DFT results

optB86b-vdW run on TiGe₂(010) [Immm], 7.0 Å thick finished: electronic DOS in a window of about ±0.2 eV centered on the Fermi energy = 0.646 states/eV per atom
DFT-PBE run on β-Sn(110) [I4₁/amd], 8.4 Å thick (remark: doubtful) finished: electronic DOS in a window of about ±0.2 eV centered on the Fermi energy = 0.692 states/eV per atom
DFT-PBEsol run on ordered Hf₀.₅Zr₀.₅Si, (001) slab, around 12 Å in thickness, indices relative to the ordered structure's axes, outermost Zr exchanged for Sc finished: electronic DOS in a window of about ±0.2 eV centered on the Fermi energy = 0.606 states/eV per atom
DFT-PBE run on Bi, (112̄0) slab, with a thickness of about 9 Å (remark: doubtful) finished: electronic DOS in a window of about ±0.2 eV centered on the Fermi energy = 0.265 states/eV per atom
DFT-PBEsol run on NiSi(110) [Pmmn], 6.6 Å thick finished: electronic DOS in a window of about ±0.2 eV centered on the Fermi energy = 0.313 states/eV per atom
DFT (LDA) run on NiCoGe₂(010) [Pmc2₁], 17.9 Å thick finished: electronic DOS in a window of about ±0.2 eV centered on the Fermi energy = 0.355 states/eV per atom
WC run on Co₂FeSi₆ [P3̄m1] finished: electronic DOS in a window of about ±0.2 eV centered on the Fermi energy = 0.522 states/eV per atom
PBEsol+SOC run on PdCd3, (111) film, about 7 Å thick, with Hg for the outermost Cd (remark: doubtful) finished: electronic DOS in a window of about ±0.2 eV centered on the Fermi energy = 0.382 states/eV per atom
DFT (LDA) run on rutile VO2 [P42/mnm], (100) surface, 4.5 Å film finished: electronic DOS in a window of about ±0.2 eV centered on the Fermi energy = 0.412 states/eV per atom, spin polarization ratio near the Fermi energy = 89.53 %, maximum spin magnetic moment on a single atom = 0.995 μB
DFT-PBEsol run on NiCoTi₂Si₂(100) [Pmn2₁], 7.3 Å thick finished: electronic DOS in a window of about ±0.2 eV centered on the Fermi energy = 1.097 states/eV per atom
DFT (LDA) run on 1T-TiSe₂ [P3̄m1] finished: electronic DOS in a window of about ±0.2 eV centered on the Fermi energy = 0.328 states/eV per atom, average band velocity magnitude at E_F = 4.258 10⁵ m/s
DFT-PBE run on GaLi₂PTe, (110) slab, around 10 Å in thickness, indices relative to the ordered structure's axes, outermost Li exchanged for Na (remark: doubtful) finished: electronic DOS in a window of about ±0.2 eV centered on the Fermi energy = 0.128 states/eV per atom
revPBE run on Ag3Sn [Pmmn], (100) surface, 7.2 Å film finished: electronic DOS in a window of about ±0.2 eV centered on the Fermi energy = 0.302 states/eV per atom
DFT-PBE run on bcc V(110), 6.4 Å thick finished: electronic DOS in a window of about ±0.2 eV centered on the Fermi energy = 1.690 states/eV per atom
DFT-PBE run on AgO(101) [P4₂/mmc], 11.1 Å thick finished: electronic DOS in a window of about ±0.2 eV centered on the Fermi energy = 0.488 states/eV per atom
DFT (LDA) run on Ti₂O₃(0001) [R3̄c], 4.6 Å thick finished: electronic DOS in a window of about ±0.2 eV centered on the Fermi energy = 0.594 states/eV per atom
DFT-PBEsol run on CoFeB(110) [Fmmm], 7.1 Å thick finished: electronic DOS in a window of about ±0.2 eV centered on the Fermi energy = 0.755 states/eV per atom, spin polarization ratio near the Fermi energy = -33.99 %, maximum spin magnetic moment on a single atom = 2.533 μB
vdW-DF run on ordered W₀.₅Mo₀.₅(010) [Cmmm], 4.4 Å thick finished: electronic DOS in a window of about ±0.2 eV centered on the Fermi energy = 0.979 states/eV per atom
PW91 run on NiAs-type BiRh(101̄0), 14.5 Å thick finished: electronic DOS in a window of about ±0.2 eV centered on the Fermi energy = 0.645 states/eV per atom
DFT-PBE run on TaHfN₂(112̄0) [P6̄m2], 6.1 Å thick finished: electronic DOS in a window of about ±0.2 eV centered on the Fermi energy = 0.441 states/eV per atom
optB86b-vdW run on CoFe [Cmmm], (010) surface, 16.0 Å film finished: electronic DOS in a window of about ±0.2 eV centered on the Fermi energy = 0.991 states/eV per atom, spin polarization ratio near the Fermi energy = -62.02 %, maximum spin magnetic moment on a single atom = 2.766 μB
DFT-r2SCAN run on A7 Sb(0001), 11.0 Å thick finished: electronic DOS in a window of about ±0.2 eV centered on the Fermi energy = 0.074 states/eV per atom
DFT (LDA) run on L11 CuPt [R3̄m] finished: electronic DOS in a window of about ±0.2 eV centered on the Fermi energy = 0.429 states/eV per atom, average band velocity magnitude at E_F = 7.401 10⁵ m/s
MS2 run on Ni₃CoSi₄, (100) slab, around 8 Å in thickness, indices relative to the ordered structure's axes, outermost Si exchanged for Sn finished: electronic DOS in a window of about ±0.2 eV centered on the Fermi energy = 0.365 states/eV per atom
WC run on Fe(110) [Fm3̄m], 7.2 Å thick (remark: doubtful) finished: electronic DOS in a window of about ±0.2 eV centered on the Fermi energy = 1.916 states/eV per atom
DFT (LDA) run on C49-TiSi₂(001), 3.6 Å thick (remark: doubtful) finished: electronic DOS in a window of about ±0.2 eV centered on the Fermi energy = 0.729 states/eV per atom
rev-vdW-DF2 run on Hf₃Ge₂ [P4/mbm] finished: electronic DOS in a window of about ±0.2 eV centered on the Fermi energy = 0.682 states/eV per atom
DFT-PBEsol run on PtNiCuAl3 [P4mm], (110) surface, 6.3 Å film finished: electronic DOS in a window of about ±0.2 eV centered on the Fermi energy = 0.389 states/eV per atom
WC run on NiH, (001) slab, with a thickness of about 11 Å (remark: doubtful) finished: electronic DOS in a window of about ±0.2 eV centered on the Fermi energy = 0.480 states/eV per atom
DFT-PBE run on VW3Ge2Si6 [C2/m], (100) surface, 11.8 Å film finished: electronic DOS in a window of about ±0.2 eV centered on the Fermi energy = 0.568 states/eV per atom
DFT-PBE run on ordered W₀.₅Mo₀.₅Si₂(100) [C2/m], 7.9 Å thick finished: electronic DOS in a window of about ±0.2 eV centered on the Fermi energy = 0.556 states/eV per atom
DFT-r2SCAN run on Fe3Ge [Pm-3m], (111) surface, 8.4 Å film finished: electronic DOS in a window of about ±0.2 eV centered on the Fermi energy = 0.716 states/eV per atom, spin polarization ratio near the Fermi energy = -34.33 %, maximum spin magnetic moment on a single atom = 2.792 μB